DFT results

monoclinic Ba₂BiSbO₆, uniaxial [100] strain of +2%
functional: DFT-PBEsol
remark: without LO-TO splitting
maximum zone-center phonon frequency (no LO-TO splitting): 650 cm-1

TaAu₃ (space group Pmmn)
functional: r2SCAN-L
calculated bandgap energy: 0.0 eV